DFT results

Q: What does r2SCAN0 give for CaH<sub>2</sub> (Fm-3m, no. 225) (-1% biaxial strain parallel to (001))?
A: The calculated min. direct gap is 5.208 eV, the energy difference ΔE with respect to the unstrained lattice is 1.152 meV/atom and the average in-plane normal stress (+ tensile, − compressive) is -1.179 GPa.

Task: estimate the r2SCAN+rVV10 result for ScRhGe (P-62m) (-1.6% uniaxial strain along [11-20]).
Answer: atomic volume 16.2 Å3/atom

Task: estimate the HSEsol result for LiLa2FeO6 (R-3) (-3% biaxial strain in the (11-20) plane) (remark: not the ground state; doubtful).
Answer: effective mass of electrons 1.43 m_0

Q: What does TPSS give for NbAg<sub>2</sub> (P6/mmm, no. 191)?
A: The electronic DOS in a window of about ±0.2 eV centered on the Fermi energy is 0.299 states/eV per atom and the mean magnitude of the group velocity on the Fermi surface is 5.408 10⁵ m/s.

Task: estimate the r²SCAN result for Ir2GeSi (P4/nmm).
Answer: ρ<sub>calc</sub> 13.86 g/cc, avg. NN distance r<sub>NN</sub> 2.445 Å, unit-cell parameter a 3.326 Å, cell length c 10.51 Å and ⟨d⟩ from the Ir site to its 10 NNs 2.747 Å

Q: What does r²SCAN give for WMo2CrC4 (Cm)?
A: The ρ<sub>calc</sub> is 9.953 g/cc, the avg. NN distance r<sub>NN</sub> is 2.136 Å, the unit-cell parameter a is 5.759 Å, the lattice parameter b is 11.10 Å, the cell length c is 5.742 Å and the lattice angle β of the conventional cell is 120.1 deg.

Q: What does r2SCAN+D3(BJ)-ATM give for C<sub>4</sub>H<sub>20</sub>Cl<sub>6</sub>Ir<sub>2</sub>O<sub>6</sub> (P-1, no. 2) (+0.8% biaxial strain parallel to (001)) (remark: doubtful)?
A: The effective mass of electrons is 4.06 m_0.

Q: What does r2SCAN+rVV10 give for H<sub>5</sub>NCl<sub>2</sub> (Imm2, no. 44) (+3.6% [010]/[001] shear strain)?
A: The effective mass of electrons is 0.46 m_0.